Task: estimate the PBEsol result for HfNi2Si2 (I4/mmm).
Answer: second-order elastic constant C33 298.2 GPa, second-order elastic constant C44 99.34 GPa, ν (Hill average) 0.310, polycrystalline P-wave velocity 5.842 km/s, shear sound speed (polycrystalline) 3.063 km/s and Debye temperature from elastic constants 431.2 K

Q: What does HSE06 give for ordered Si0.5Ge0.5O2 (Cmmm, orthorhombic)?
A: The theoretical Eg (direct) is 5.208 eV.